Simulation summary

Crystal & Space group & System & Method & Result & experimental value \\
\hline
Mg3ZnO4 & Pmmm & -2% uniaxial strain along [100] & PET-MAD-S 1.6 (machine-learned potential) & volume 9.3 Å³/atom & - \\
SrH$_4$O$_3$ & Pmc2$_1$ & -1.6% biaxial strain in the (100) plane & PBE+D3(BJ) & energy relative to the unstrained cell 1.607 meV/atom; mean in-plane stress, positive in tension -1.329 GPa & - \\
w-aluminum nitride & - & - & DFT-PBEsol & calculated smallest direct gap 4.107 eV & band gap 6.2 eV (wurtzite, 298 K) \\
FeB-type titanium monosilicide & Pnma & at 6 GPa & DFT-PBE & density of states within about 0.2 eV of the Fermi level 0.296 states/eV per atom & - \\